Calculated properties

antifluorite dimagnesium carbide | r2SCAN | ρ 2.53 g/cm3 | signed distance to the hull of all other phases (positive above) 161 meV per atom | cohesive energy 3.52 eV per atom; vs experiment: density 2.503 g/cm³ (cubic)
Mo2MgLa4O12 (space group P-1) | r²SCAN+U | ρ 6.17 g/cm3 | signed distance to the hull of all other phases (positive above) 47 meV per atom